Simulation summary

Task: estimate the r2SCAN+rVV10 result for OH adsorbed on amorphous SiO2 with 2.1 OSiMe3 and 2.1 OH per nm² (coverage 0.69 per nm², intact) (remark: not checked against measurements; distant slab atoms move, so it may depend on the cell's size; one small patch, and a learned potential made the glass; the surface is metastable, as it has a lower form).
Answer: adsorption energy, negative when adsorption is favourable -0.47 eV

Task: estimate the HSE06 on r2SCAN geometries result for a Ga atom (bonded to 4 O; 3.47 Å from the defect) at an O vacancy (charge 0; the missing O was bonded to 1 In, 1 Ga and 1 Zn; nearest metals Ga at 1.5 Å, In at 1.9 Å, Zn at 2.2 Å, Ga at 3.3 Å and Ga at 3.4 Å) in low-density amorphous InGaZnO₄ (4.75 g/cm³) (remark: such values missed their lab check; a learned potential made the glass; the sign means little, as η is near 1).
Answer: nuclear quadrupole coupling constant C_Q of ⁷¹Ga 17.8 MHz

Task: estimate the transition-state theory on optB88-vdW//r2SCAN+rVV10 result for dicarbonyl(methylcyclopentadienyl)(nitrosyl)molybdenum adsorbed on a full inhibitor layer of aniline (bound by aniline → C6H6N* + ½ H2; 2.0 per nm²) on pristine W(110) (1.48 nm² cell, gas at 10 Pa) (remark: not checked against measurements; with estimated vibrations).
Answer: common logarithm of the fraction of sites occupied by the intact molecule at equilibrium at 250 °C, disregarding reactions 0.0

Task: estimate the transition-state theory on HSE06-D3(BJ)//r2SCAN+rVV10 result for the reaction Mo(CO)6 → Mo(CO)5* + CO at a full inhibitor layer of CF3COOH (bound by CF3COOH + NH2* → C2O2F3* + NH3; 3.4 per nm²), less one molecule per cell, on amorphous Si₃N₄ with 4.3×10¹⁴ cm⁻² NH₂ and 4.3×10¹⁴ cm⁻² NH (1.16 nm² cell, gas at 10 Pa) (remark: not checked against measurements; its edge-sharing tetrahedra may be unusually reactive; one patch of a glass that a learned potential made; the slab has a lower form; with estimated vibrations).
Answer: log10[k(250 °C)/s⁻¹] for the adsorbed precursor state reacting -2.6

Q: What does rev-vdW-DF2 give for Ir(cyclo[CCH2CH2CHCHCH2CH2CH])(MeCp) adsorbed on Ir(111) (remark: this method missed its lab check)?
A: The formation energy w.r.t. Ir(s) + CH₄(g) + H₂(g) is 11.35 eV.

Task: estimate the hybrid DFT (HSE06) result for interstitial C near the interface of SiO2 on 4H-SiC(11-20) (0.9 Å into the 4H-SiC from interface 1, bonded to 1 C + 2 Si at charge +2, bonded to 1 C + 3 Si at charge -2) (remark: one site in one model; a lower state of another sort isn't counted; the defect moves or rebonds away from this site; this method missed its lab check).
Answer: effective correlation energy U_eff at charge state +1 0.83 eV and effective correlation energy U_eff at charge state 0 3.08 eV

Q: What does transition-state theory on rev-vdW-DF2//r2SCAN+rVV10 give for MoCl5 adsorbed on a full inhibitor layer of acetic acid (bound by AcOH + OH* → C2H3O2* + H2O; 4.1 per nm²) on OH-terminated amorphous TiO₂ (4.1 OH nm⁻²) (1.46 nm² cell) (remark: not checked against measurements; one patch of a glass that a learned potential made; with estimated vibrations)?
A: The activation energy of non-dissociative desorption at 400 °C (Arrhenius) is 0.84 eV, the log10 of the rate coefficient for molecular desorption in s⁻¹ at 250 °C is 10.2, the log10 of the rate coefficient for molecular desorption in s⁻¹ at 400 °C is 12.0 and the log10 of the rate coefficient for molecular desorption in s⁻¹ at 550 °C is 13.2.

Task: estimate the r2SCAN+rVV10 on rev-vdW-DF2 geometries result for an ordered monolayer of the thiol C11H22S (R-SH → RS* + ½ H2, R = undec-10-enyl) on clean ruthenium (0001) surface (5.29 molecules per nm², 1 per cell) (remark: not checked against measurements).
Answer: SAM formation energy per molecule vs the unfunctionalized surface and gas-phase precursor (negative if exothermic) -3.09 eV and φ (uncoated substrate) 5.16 eV

Q: What does HSE06-D3(BJ)//r2SCAN+rVV10 give for the reaction Si2H6(g) → SiH3* + SiH3* (dissociative adsorption; the two halves go to facing atoms of two dimer rows) at whichever two nearby dimer atoms give the lowest path (bare Si and bare Si) on clean Si(001)-(2×1) under +3.0% biaxial strain (2.51 nm² cell) (remark: not checked against measurements; a bare dimer is flat rather than buckled in some state; on this stretched face a flat dimer may be lower)?
A: The energy of reaction from isolated reactants to product, at the best site identified is -2.75 eV.

Q: What does optB88-vdW on rev-vdW-DF2 geometries give for an ordered monolayer of the sulfonic acid C4H10O3S (R-SO3H → RSO3* + H*, R = butyl, H* on a surface anion) on clean (0001) facet of α-phase Al₂O₃ (remark: not checked against measurements; a small difference, which magnifies errors)?
A: The differential reaction energy per molecule from 2.56 to 3.41 molecules/nm² (negative = favorable) is -3.4 eV and the differential reaction energy per molecule from 3.41 to 5.11 molecules/nm² (negative = favorable) is -2.0 eV.

Task: estimate the LAK on r2SCAN geometries result for a Ga atom (bonded to 4 O; 3.69 Å from the defect) at an O vacancy holding one H (charge -1; as H on metal; the missing O was bonded to 1 In, 1 Ga and 2 Zn; nearest metals Ga at 1.5 Å, In at 1.9 Å, Zn at 2.2 Å, In at 3.0 Å and In at 3.6 Å) in amorphous indium gallium zinc oxide with an atomic ratio of In:Ga:Zn = 2:1:2 (remark: such values missed their lab check; a learned potential made the glass; metals trap two of the electrons, and in HSE06 such forms are almost never as stable as charge +1).
Answer: nuclear quadrupole coupling constant C_Q of ⁷¹Ga 12.5 MHz

Q: What does RPBE give for the asymmetric 26.5° grain boundary (7 -12 4)/(-13 -6 2) (Σ19) in bcc Mo (remark: not checked against measurements)?
A: The γGB is 1.4 J/m^2.

Q: What does ωB97M-V//r2SCAN+rVV10 give for tetrakis(tert-butoxo)hafnium adsorbed on a full inhibitor layer of acetic acid (bound by AcOH + OH* → C2H3O2* + H2O; 6.7 per nm²), less one molecule per cell, on amorphous HfO2 with 6.7 OH per nm² (1.19 nm² cell) (remark: not checked against measurements; crowded by its periodic images; includes a rearrangement of the surface; one patch of a glass that a learned potential made)?
A: The energy of molecular adsorption, with negative values meaning bound is -1.38 eV.

Q: What does r2SCAN+rVV10 give for h-BN-like Al₀.₇₅Sc₀.₂₅N with 33.3% Ga substitution on the cation sublattice, layers constrained to be planar (stress-free, one quasi-random Al20Ga16Sc12N48 cell) (remark: not checked against measurements)?
A: The energy relative to the wurtzite-type (B4) structure is 202.9 meV per formula unit.

Q: What does HSE06 on r2SCAN geometries give for a Zn atom (neighbours O at 1.89, 1.90 and 1.94 Å; nearest metal Zn at 2.94 Å; 1.88 Å from the defect) at an O vacancy (charge +1; the missing O was bonded to 1 In, 1 Ga and 2 Zn; nearest metals Ga at 1.6 Å, Zn at 1.9 Å, Zn at 2.3 Å, In at 2.7 Å and Ga at 3.5 Å) in amorphous In-Ga-Zn oxide (In:Ga:Zn = 1:3:2) (remark: not checked against measurements; a learned potential made the glass; the isotropic part lacks core polarization; this form is never the stable one in HSE06)?
A: The Fermi contact term a_iso for ⁶⁷Zn is 25.3 MHz, the smallest-magnitude principal value of the ⁶⁷Zn hyperfine tensor is 17.9 MHz, the intermediate-magnitude principal value of the ⁶⁷Zn hyperfine tensor is 21.4 MHz and the zinc-67 principal hyperfine parameter A of largest magnitude is 36.5 MHz.

Task: estimate the hybrid DFT (HSE06) result for erbium at a substitutional site in diamond (carbon) (remark: a charge may not be stable; not checked against measurements).
Answer: highest stable charge state 2 e

Q: What does TASK give for C-for-O substitution near the interface of a-SiO₂ capping a-InGaZnO₄ (model 2) (4.0 Å into the amorphous InGaZnO4 from interface 1) (remark: one site in one model; the glass itself may hold the carrier; includes a wider rearrangement of the stack; an unsure charge correction; the same calculation in HSE06 missed its lab check)?
A: The E(+4/-2) − EV, with EV of amorphous InGaZnO₄ is 1.79 eV.

Q: What does ωB97M-V//ωB97X-D3(BJ) give for gaseous MoFCl4⁻ (triplet, anion of: tetrachlorofluoromolybdenum) (remark: the singlet is spin-contaminated, so the true gap is probably about twice this)?
A: The singlet–triplet splitting ΔEST (singlet minus triplet, no ZPE) is 0.33 eV.

Q: What does DFT (r2SCAN) give for B substituted for Si at the (211) twin boundary of C11b-type MoSi₂ (substituting for Si 2.0 Å from the boundary plane, one solute atom per 0.85 nm²) (remark: not checked against measurements)?
A: The segregation energy relative to a substitutional site in bulk MoSi₂ (negative = favorable segregation) is -0.33 eV.

Task: estimate the r2SCAN+rVV10 result for polar orthorhombic (Pca21) ZrO2 ((111) film at -3% biaxial strain, single domain, axis 1 the long one and 3 along the polarization as counted from fluorite).
Answer: clamped-ion piezoelectric coefficient e33 0.66 C m⁻², ion-relaxation contribution to e33 -3.40 C m⁻² and clamped-ion elastic constant C33 452 GPa